Computed values

r2SCAN predicts that Mg6SeTe5 (Cmmm) has an electron effective mass of 0.24 electron masses.

PBEsol gives Ga5AlAs6 (gallium aluminum arsenide) (P3m1) an electron effective mass of 0.04 electron masses.

r2SCAN gives spinel Sn2SiN4 an electron effective mass of 0.21 electron masses.

r2SCAN+D4 gives rhombohedral BiAlO3 (-0.75% (0001) biaxial strain) an electron effective mass of 0.37 electron masses.